Al-doped Cu at 500 K was studied in DFT-r2SCAN, where its Gibbs energy of GB segregation equals -0.134 eV, its most negative segregation energy equals -0.232 eV and its misfit volume ΔV equals 2.64 Å3.